Calculated properties

corundum-type gallium oxide, Si_Ga, 1 in 16 by GGA-PBEsol → energy of substitution -0.26 eV
Ni4 Ru1 Ta1 (space group F-43m, No. 216), Co_Ru, 1 in 4 by OFR2 (remark: doubtful: it includes the strain energy of another functional's geometry) → energy of substitution 0.12 eV
rhombohedral KNbO3 (space group R3m), In substituting for Nb, 1 in 7 by GGA-PBEsol → energy of substitution 7.83 eV
ordered Cd0.125Zn0.875Te (space group Cm, No. 8), In_Zn (site 6 of 7), 1 in 21 by HSE (remark: doubtful: it includes the strain energy of another functional's geometry) → energy of substitution 1.52 eV
AgHg2InS4 (space group Cm), Sb substituting for Hg (site 1 of 2), 1 in 8 by r²SCAN → energy of substitution 1.03 eV
fluorite-type nickel disilicide, Sc_Ni, 1 in 8 by DFT-LDA (remark: doubtful: it includes the strain energy of another functional's geometry) → energy of substitution 2.57 eV
Al3 Mn1 Sc3 Si2 (space group P31m, No. 157), Sb_Si, 1 in 6 by GGA-PBEsol (remark: not the ground state) → energy of substitution 0.51 eV
delafossite PtCoO2, Au_Pt, 1 in 7 by r2SCAN+rVV10 → energy of substitution 1.02 eV
Ga2Te5 (digallium pentatelluride) (space group I4/m, No. 87), Cu_Te (4-fold site), 1 in 20 by r2SCAN+rVV10 → energy of substitution 0.83 eV
chalcopyrite MgSiP2 (space group I-42d), Be substituting for Mg, 1 in 10 by r2SCAN+D3(BJ)-ATM → energy of substitution 0.97 eV
Ca4 Cl6 O1 (space group P6_3mc, No. 186), N_O, 1 in 4 by r²SCAN → energy of substitution 6.22 eV
Ba2 Ga3 Pt4 Sb1 (space group C222, No. 21), Y_Ba, 1 in 6 by GGA-PBEsol → energy of substitution -0.19 eV
Au2 Sc1 Zn1 (space group Fm-3m, No. 225), Y_Sc, 1 in 8 by r²SCAN → energy of substitution -0.02 eV
MnAu2Ag (space group I-4m2), Ni substituting for Ag, 1 in 9 by DFT-LDA (remark: doubtful: it includes the strain energy of another functional's geometry) → energy of substitution 0.03 eV
chalcopyrite silver gallium telluride, In_Ag, 1 in 8 by DFT-LDA (remark: doubtful: it includes the strain energy of another functional's geometry) → energy of substitution 0.90 eV
Al3 Cu2 (space group P-3m1, No. 164), Ni_Al (11-fold site), 1 in 18 by PET-OMat-S (machine-learned potential) → energy of substitution -0.70 eV